Calculated properties

[vdW-DF-cx] C15 TaCo₂ (Fd3̄m): magnetization M = 0.20 μB/atom